First-principles data

TaMo [Imma] was studied in r2SCAN, from the Fermi surface, where its average Drude plasma frequency equals 6.54 eV.